## the reaction Ru(CH2CHCH2)2(cod)* → Ru(CH2CHCH2)2* + cod* on Ru(0001) precovered with 7.5 O per nm², 1.59 nm² cell, cod: 1,5-cyclooctadiene
rev-vdW-DF2 results
remark: this method missed its lab check on clean surfaces' barriers
barrier height from the adsorbed reactant to the transition state: 1.72 eV
E$_{TS}$ − E(gas-phase reactant): 0.22 eV

## OH-terminated m-ZrO$_{2}$($\bar{1}$11) (4.5 bridging OH nm⁻²), C atom (bonded to O and Co; one of 6 alike) of intact adsorbed dicobalt hexacarbonyl tert-butylacetylene, coverage 0.75 per nm²
r2SCAN+rVV10 results
remark: at best metastable, as a reacted form is lower
C-O bond distance: 1.15 Å
C-Co bond distance: 1.78 Å
z coordinate relative to the highest non-hydrogen atom of the slab without adsorbate: 2.2 Å

## bare Ir(111), band of the C-H stretch of CH bonded to two C and Ir (2 modes per cell) at the reacting site after the step Pt(MeCp)Me3 → Pt(MeCp)Me2* + Me*, 1.0 nm² cell
rev-vdW-DF2 results
remark: other bonds also changed, which the equation doesn't show; the product may have lower forms
average interatomic distance in the bonds that stretch: 1.105 Å

## initially bare Mo(110), then modified (added H: 3.6 per nm²), recoil ejection of H from the surface, kick along the outward normal to the H atom, which has 3 H-Mo bonds to the surface and is outermost, 0.84 nm² cell at 0 K
r2SCAN molecular dynamics results
remark: this method missed its lab check on differences between elements' cohesive energies; from the kinematics of one elastic head-on hit from behind, so not a sputtering threshold
lowest helium-ion bombardment energy capable of producing the threshold recoil: 5.01 eV
lowest neon-ion bombardment energy capable of producing the threshold recoil: 17.8 eV
lowest argon-ion bombardment energy capable of producing the threshold recoil: 33.5 eV
lowest krypton-ion bombardment energy capable of producing the threshold recoil: 68.5 eV
lowest xenon-ion bombardment energy capable of producing the threshold recoil: 106 eV
threshold electron energy for knock-on ejection: 1.48 keV

## amorphous Si$_{3}$N$_{4}$ with 4.3 NH$_{2}$/nm² and 4.3 NH/nm², band of the Si-N stretch of NH bonded to Hf and Si (one mode per cell) at the reacting site after the step N-H* + Hf(NMe2)4 → N-Hf(NMe2)3* + HNMe2, 1.2 nm² cell
rev-vdW-DF2 results
remark: such values missed their lab check in r2SCAN+rVV10; one small patch, and a learned potential made the glass; the product may have lower forms
harm. freq.: 878 cm^-1

## α-quartz SiO2 (space group P3221), C on Si's site next to Zr on Si's site, charge -1, spin 1/2, about C1 symmetry, nucleus: Si with 4 O at 1.61 to 1.63 Å, 2.57 Å from the atom with the most spin
DD-PBE0 on HSE06 geometries results
remark: a lower, rearranged state exists; the isotropic part lacks core polarization
²⁹Si a$_{iso}$: -6.41 MHz
²⁹Si anisotropic hyperfine parameter b (with A∥ = a + 2b): -1.33 MHz

## SiCl$_{4}$ adsorbed on Ni/Si-terminated NiSi(111) precovered with 1.9 Me-amd per nm², 1.54 nm² cell, Me-amd: N,N'-dimethylacetamidinate
optB88-vdW//rev-vdW-DF2 results
remark: the same calculation in rev-vdW-DF2 missed its lab check on clean surfaces; the search may have missed a lower arrangement of the layer
adsorption energy ΔE$_{ads}$ (exothermic negative): -0.72 eV

## gaseous MgCp(iPr), name: (cyclopentadienyl)(isopropyl)magnesium
binary-encounter-Bethe (BEB) theory on Hartree-Fock orbitals with an ωB97M-V threshold results
remark: this method missed its lab check
σ$_{max}$ (total electron-impact ionization): 22.1 Å²

## 3C-silicon carbide, B$_{\mathrm{Si}}$
r2SCAN results
number of unpaired electrons per defect of charge 0: 1
number of unpaired electrons per defect of charge -1: 0.0

## reaction HI* → H* + I* on Al/Ir-terminated IrAl(110) precovered with 4.9 I per nm², 1.02 nm² cell
RPBE//rev-vdW-DF2 results
remark: not checked against measurements
reaction energy with each species adsorbed separately: -0.91 eV

## interstitial hydrogen in amorphous InGaZnO$_{4}$ quenched at 270 K/ps, 168-atom sample no. 5
HISS results
remark: a learned potential made the glass; the activation energy is too high, to judge by measurements
percolation threshold energy for long-range hopping above the most stable site, charge state +1: 1.15 eV

## silicon-I, Rh$_{\mathrm{Si}}$
DD-RSH-CAM results
remark: unreliable, as a larger cell changes the relaxation energy greatly
reorganisation energy λ for hole capture by a centre of charge 0: 0.21 eV

## bare ($\bar{1}$11) surface of monoclinic HfO$_{2}$, N atom (bonded to 3 C, and to Hf of the surface) of intact adsorbed NMe3, coverage 0.76 per nm²
r2SCAN ΔSCF on r2SCAN+rVV10 geometries results
remark: its lab check passed, but had no case like this
N 1s BE (vs. E$_{vac}$ of the adsorbate-free surface, one-point calibration to experiment): 405.53 eV

## initially bare α-Al2O3(1-102), after adsorbing 8.2 HBr per nm², removal of one surface atom as AlBr3(g), 1.22 nm² cell
r2SCAN+rVV10 results
remark: not checked against measurements; a rebuilt layer, which a real surface needn't reach; an upper bound
ΔE$_{removal}$ at the most favorable site found, with any ligands drawn from the surface: 1.63 eV

## a-InGaO (In:Ga = 1:2), Ga atom (bonded to 5 O at 1.86 to 2.05 Å), defect-free, quenched sample 5
HSE06 on r2SCAN geometries results
remark: such values missed their lab check; a learned potential made the glass
quadrupole interaction constant C_Q of the ⁷¹Ga nucleus: -20.6 MHz

## B20 CoSi(001)–TiN(111)–B20 CoSi(001) junction with the rock-salt TiN layer 7 atomic planes thick and terminated by Ti, listed from the bottom up, matched at 5:12:5 surface cells, strained by up to 2.4%, each crystal's close-packed rows turned from the last one's by 7° then 7°
RPBE results
remark: the same calculation in r2SCAN missed its lab check; an idealized interface
interfacial work of adhesion between the TiN and the underlying CoSi: 3.44 J/m^2

## gaseous La(NEtMe)2(OH)⁻, doublet, anion of: bis(ethylmethylamido)(hydroxo)lanthanum
ωB97X-D3(BJ) results
Hirshfeld charge of the lanthanum atom: 0.22 e
Hirshfeld charge on each ethylmethylamido ligand: -0.42 e
Hirshfeld charge on the hydroxyl group: -0.38 e
Hirshfeld N$_{α}$ − N$_{β}$ for the La atom: 0.89
lowest Hirshfeld spin population on one ethylmethylamido ligand: 0.04
highest Hirshfeld spin population on one ethylmethylamido ligand: 0.06

## the reaction Co(iPr-amd)2* → Co(CH3CH(CH2)NC(CH3)NCH(CH3)CH3)(iPr-amd)* + H* on Co/Si-terminated CoSi(100) precovered with 0.6 iPr-amd per nm², 1.56 nm² cell, iPr-amd: N,N'-diisopropylacetamidinate
RPBE//rev-vdW-DF2 results
remark: an adsorbed state may be short-lived; the barrier may be far too high, as the path may not begin at the reactant's lowest pose; may be bound too weakly, as this method favours another spin; the reactant is unbound in this method, so this means little
barrier height from the adsorbed reactant to the transition state: 1.95 eV

## a-GaZnO (Ga:Zn = 1:1), Ga atom (bonded to 4 O; to 5 O without the defect; 2.56 Å from the defect) at an O vacancy (charge +2; the missing O was bonded to 2 Ga and 2 Zn; nearest metals Ga at 2.2 Å, Zn at 2.4 Å, Zn at 2.5 Å, Ga at 2.6 Å and Ga at 3.2 Å)
r2SCAN results
remark: such values missed their lab check; a learned potential made the glass
quadrupole interaction constant C_Q of the ⁷¹Ga nucleus: 15.6 MHz
η$_{Q}$: 0.71

## zinc-blende GaSb (space group F-43m), Li on Ga's site
r2SCAN+rVV10 with HSE06 band edges + a hydrogenic model with r2SCAN's band mass results
remark: an unsure finite-size correction; spin-orbit coupling matters here, and is left out
acceptor ionization energy (-/0): 0.02 eV
charge-state transition level (-/0) under the CBM: 0.86 eV
charge-state transition level (2-/-) referenced to the VBM: 0.06 eV
charge-state transition level (2-/-) under the CBM: 0.81 eV
experimental value: GaSb (F-43m): defect level above the valence band = 0.1 eV (for Li, 300 K, acceptor, electrical measurements)

## surface reaction SiH$_{3}$Cl_ad → SiH$_{2}$Cl_ad + H_ad on Si-terminated WSi$_{2}$(112) (tetragonal phase) in the presence of 8.0 coadsorbed Cl per nm², 1.24 nm² cell
RPBE//rev-vdW-DF2 results
remark: the layer has a lower arrangement that the search missed; the surface itself rearranges; the layer rearranges into a higher form than its reference, and a lower one may exist; may include a further rebuilding of the surface
E$_{TS}$ − E(gas-phase reactant): 2.42 eV

## amorphous Al2O3 on amorphous InGaZnO4, added S atom (bonded to 1 O at 1.64 Å and 2 Al at 2.35 to 2.45 Å; 5.6 Å into the amorphous Al2O3 from the interface) at an O vacancy with added S (charge +2; 5.6 Å into the amorphous Al2O3 from the interface) in a stack
HSE06 results
remark: one small model of the interface; includes a wider rearrangement of the stack
S IAO charge (ground state): 0.23 e

## a Ga vacancy with added H near the interface of amorphous HfO2 on amorphous InGaZnO4, 1.0 Å into the amorphous InGaZnO4 from interface 1
HSE06 results
remark: one site in one model; includes a wider rearrangement of the stack; an unsure charge correction; a broken-symmetry spin state; not checked against measurements
defect passivation energy, H$_{2}$ molecule reference, mid-gap Fermi level of amorphous InGaZnO$_{4}$ (negative = energy released): -2.51 eV

## pseudomorphic Al$_{0.25}$Ga$_{0.75}$N/GaN(0001), Ga atom (bonded to 3 N at 1.96 to 2.06 Å and 1 Ga at 2.76 Å; 2.3 Å from the defect's centre; 0.9 Å into the GaN from the interface at the Ga face (0001) of GaN) at an N vacancy with added F (charge 0; 2.2 Å into the GaN from the interface at the Ga face (0001) of GaN) in a stack
PBEsol ΔSCF on HSE06 geometries results
remark: atoms' shifts narrowly missed their lab check; one small model of the interface; the alloy is an ordered stand-in
Ga 2p binding energy shift with respect to the same atom without the defect: -0.31 eV
Ga 2p core-level shift in the initial-state approximation, with respect to the same atom in the absence of the defect: 0.07 eV
final-state component of the Ga 2p CLS vs. the same atom in the defect-free cell: -0.38 eV

## gas-phase reaction WH2Cp2 + BCl$_{3}$ → WHCp2Cl + BHCl$_{2}$
transition-state theory with Eckart tunneling on r2SCAN-D4//ωB97X-D3(BJ) results
remark: not checked against measurements
decadic logarithm of the reaction rate constant in cm³ per molecule per second at 100 °C in the high-pressure limit: -22.3
decadic logarithm of the reaction rate constant in cm³ per molecule per second at 200 °C in the high-pressure limit: -20.9
decadic logarithm of the reaction rate constant in cm³ per molecule per second at 300 °C in the high-pressure limit: -19.9
decadic logarithm of the reaction rate constant in cm³ per molecule per second at 400 °C in the high-pressure limit: -19.2

## hydroxylated bixbyite In2O3(111), with 3.4 bridging OH per nm², O atom (in C2H6InO3; bonded to H and O; donating an H bond to O) of the adsorbed product of the step O-InMe2* + O3 → O-InMe(CH2-OOOH)* (earlier: InMe3 binds at O-H and loses Me as CH4), coverage 0.56 per nm²
HSE06 ΔSCF on r2SCAN+rVV10 geometries results
remark: its lab check passed, but had no case like this; the product may have lower forms; less sure, as electrons probably drifted into a level that the hole pulls down
O 1s BE (vs. E$_{vac}$ of the adsorbate-free surface, one-point calibration to experiment): 537.87 eV
O 1s core-level shift with respect to the substrate line: 4.04 eV

## h-BN (space group P63/mmc), Mg on B's site, net spin 1 μB at charge 0 and 0 μB at charge -1
HSE06 results
remark: it has rearranged away from the named sites; from an extrapolated curve; such barriers missed their lab check, and real ones can be far lower
classical thermal barrier for hole capture from the 1D configuration-coordinate model, starting charge state -1: 1.13 eV

## β-gallium(III) oxide, Br$_{\mathrm{O}}$, threefold (two octahedral Ga neighbors) O site, charge +1, no free-carrier scattering, 1e20 defects/cm³
r2SCAN + T-matrix and Boltzmann transport results
remark: this method missed its lab check on dopants that give free carriers; the defect's scattering is probably a little low
average rate of phonon scattering by defects at 1.5 THz: 2.8 ns⁻¹
average rate of phonon scattering by defects at 2 THz: 19 ns⁻¹
average rate of phonon scattering by defects at 3 THz: 46 ns⁻¹
average rate of phonon scattering by defects at 4 THz: 95 ns⁻¹
average rate of phonon scattering by defects at 6 THz: 100 ns⁻¹

## the reaction cyclo[CH(CH3)CH2CH2CH2CH2]* → cyclo[C(CH3)CH2CH2CH2CH2]* + H* on Sc/Si-terminated ScSi(010) (axes c < a < b)
optB88-vdW//rev-vdW-DF2 results
remark: not checked against measurements
reaction energy with each species adsorbed separately: 0.02 eV

## a-GaZnO (Ga:Zn = 2:1), O atom (bonded to 2 Ga and 1 Zn; 2.59 Å from the defect) at an O vacancy with one H 2.5 Å away (charge -1; as H on metal; the missing O was bonded to 2 Ga and 2 Zn; the metals nearest to the vacant site are Zn at 1.6 Å, Ga at 2.1 Å, Ga at 2.2 Å, Zn at 2.4 Å and Ga at 3.6 Å)
r2SCAN results
remark: not checked against measurements; a learned potential made the glass; metals trap two of the electrons; without the cell's charged background, about 0.2 eV higher per unit of positive charge; with the core hole its sign may differ
ΔE$_{B}$(O 1s, initial state) with respect to the pristine-film O average: 0.38 eV
initial-state O 1s core-level binding energy shift relative to the same atom in the defect-free structure: 0.13 eV

## a-InGaO (In:Ga = 2:1), O atom (bonded to 3 In and 1 Ga; 2.49 Å from the defect) at an O vacancy (charge +2; the missing O was bonded to 4 In; nearest metals In at 1.8 Å, In at 2.3 Å, In at 2.5 Å, In at 2.8 Å and Ga at 3.5 Å)
r2SCAN results
remark: not checked against measurements; a learned potential made the glass; includes a lasting rearrangement of the glass; without the cell's charged background, about 0.2 eV higher per unit of positive charge; with the core hole its sign may differ
ΔE$_{B}$(O 1s, initial state) with respect to the pristine-film O average: 0.93 eV
initial-state O 1s core-level binding energy shift relative to the same atom in the defect-free structure: 0.32 eV

## a-GaZnO (Ga:Zn = 5:1), O atom (bonded to 2 Ga and 1 Zn; 3.83 Å from the defect) at interstitial H (charge +1; as a hydroxyl; nearest metals Ga at 2.4 Å, Ga at 2.4 Å, Ga at 2.8 Å, Ga at 3.0 Å and Ga at 3.1 Å)
r2SCAN results
remark: not checked against measurements; a learned potential made the glass; without the cell's charged background, about 0.2 eV higher per unit of positive charge; with the core hole its sign may differ
ΔE$_{B}$(O 1s, initial state) with respect to the pristine-film O average: 0.31 eV
initial-state O 1s core-level binding energy shift relative to the same atom in the defect-free structure: 0.35 eV